First-principles data

r2SCAN run on Ta16C8SbAs7 (P-6m2) finished: modulus of rigidity (G) = 131 GPa, Young's modulus = 330 GPa
r2SCAN run on Si₂BAs (I4̄2d, #122) finished: modulus of rigidity (G) = 96 GPa, Young's modulus = 224 GPa
r2SCAN run on HfNi₂Sb (P6₃/mmc, #194) finished: modulus of rigidity (G) = 19 GPa, Young's modulus = 55 GPa
r²SCAN+rVV10 run on Cd2Sn2SbAs3 (C2) finished: modulus of rigidity (G) = 24 GPa, Young's modulus = 62 GPa
r2SCAN run on RuLiSb (P4/nmm, #129) finished: modulus of rigidity (G) = 30 GPa, Young's modulus = 77 GPa
r2SCAN run on TaMg₁₅Si₁₆O₄₈ (Cm, #8) finished: modulus of rigidity (G) = 106 GPa, Young's modulus = 274 GPa
r2SCAN run on TiBe3Cd4Sn8P16 (I-4) finished: modulus of rigidity (G) = 36 GPa, Young's modulus = 92 GPa
r2SCAN run on ZnCa (Cmcm, #63) finished: modulus of rigidity (G) = 15 GPa, Young's modulus = 39 GPa
r2SCAN run on Zr₂Ge (P6̄2m, #189) finished: modulus of rigidity (G) = 73 GPa, Young's modulus = 183 GPa
r²SCAN+rVV10 run on Ca2ZrTiGe2O10 (P-1) finished: modulus of rigidity (G) = 65 GPa, Young's modulus = 166 GPa
r2SCAN run on Zr₃C (R3̄m, #166) finished: modulus of rigidity (G) = 46 GPa, Young's modulus = 123 GPa
r2SCAN run on BiGa₈As₇ (F4̄3m, #216) finished: modulus of rigidity (G) = 43 GPa, Young's modulus = 107 GPa
r2SCAN run on MoZnN₂ (P6₃mc, #186) finished: modulus of rigidity (G) = 125 GPa, Young's modulus = 323 GPa
r2SCAN run on Hf₃N (R3̄c, #167) finished: modulus of rigidity (G) = 88 GPa, Young's modulus = 223 GPa
r2SCAN run on Ti₆C₅ (C2/m, #12) finished: modulus of rigidity (G) = 173 GPa, Young's modulus = 408 GPa
r2SCAN run on PtHf₃N (Cmcm, #63) finished: modulus of rigidity (G) = 100 GPa, Young's modulus = 257 GPa
r2SCAN run on Ni₆CoZr₂ (C2/m, #12) finished: modulus of rigidity (G) = 75 GPa, Young's modulus = 199 GPa
r2SCAN run on Ru₄VSi₃ (Im3̄m, #229) finished: modulus of rigidity (G) = 141 GPa, Young's modulus = 364 GPa
r2SCAN run on Pt₂LaLi₃ (C2/m, #12) finished: modulus of rigidity (G) = 18 GPa, Young's modulus = 49 GPa
r²SCAN+rVV10 run on Al₂Ga₄O₉ (P3̄c1, #165) finished: modulus of rigidity (G) = 122 GPa, Young's modulus = 313 GPa
r²SCAN+rVV10 run on HgZnSeS (R3m) finished: modulus of rigidity (G) = 20 GPa, Young's modulus = 54 GPa
r2SCAN run on LiSr2Ge3 (Fmmm) finished: modulus of rigidity (G) = 35 GPa, Young's modulus = 83 GPa
r2SCAN run on Au₃Ho (Pmmn, #59) finished: modulus of rigidity (G) = 32 GPa, Young's modulus = 87 GPa
r²SCAN+rVV10 run on tetragonal thallium monoselenide (I4/mcm, #140) finished: modulus of rigidity (G) = 15 GPa, Young's modulus = 40 GPa
PBEsol run on InBi₄Te₇ (P3̄m1, #164) finished: modulus of rigidity (G) = 17 GPa, Young's modulus = 43 GPa
r²SCAN+rVV10 run on D019 InNi₃ finished: modulus of rigidity (G) = 68 GPa, Young's modulus = 182 GPa
r2SCAN run on strontium pyroborate (P2₁/c, #14) finished: modulus of rigidity (G) = 32 GPa, Young's modulus = 84 GPa
r2SCAN run on La6FeSn2 (P-62m) finished: modulus of rigidity (G) = 26 GPa, Young's modulus = 66 GPa
PBEsol run on Y₄Se₃S₂ (C2/m, #12) finished: modulus of rigidity (G) = 36 GPa, Young's modulus = 89 GPa
r2SCAN run on CrTe₅ (P2/m, #10) finished: modulus of rigidity (G) = 14 GPa, Young's modulus = 37 GPa
r2SCAN run on ZrCuNaSe₃ (Pnma, #62) finished: modulus of rigidity (G) = 18 GPa, Young's modulus = 46 GPa
PBEsol run on SrCu2O2 (I41/amd) finished: modulus of rigidity (G) = 29 GPa, Young's modulus = 77 GPa